According to r2SCAN+rVV10, TiGe2O6 in P312 (no spin) has an E_form of -2.24 eV per atom. Experiment gives ZrBaO3 (Pm-3m) a formation enthalpy of -1779.5 kJ/mol (298 K). According to r2SCAN+rVV10, ZrBaO3 in Imma has an E_form of -3.67 eV per atom. At the r2SCAN meta-GGA level, SnPt5Ge in P4/mmm shows an E_form of -0.42 eV per atom. At the r2SCAN+rVV10 level, PdSrK3 in P-3m1 shows an E_form of -0.17 eV per atom.